Simulation summary

At the linear response in r2SCAN level, La3Pt4 in R-3, rhombohedral shows an EPC constant λ calculated with r2SCAN of 0.47. According to DFT-HSE06, MgPt3O6 in R3, rhombohedral has an atomic volume of 11.4 Å³ per atom. At the r2SCAN, of the electrons alone, at long wavelengths level, CaSnTe2 in Pm, monoclinic shows a birefringence of 0.511 and a refractive index (RI) of 4.525. At the DFT-r2SCAN level, Ga9Al3O17(01-12) in R3m, rhombohedral (remark: may be polar) shows a surface energy γ of 1.19 J/m^2.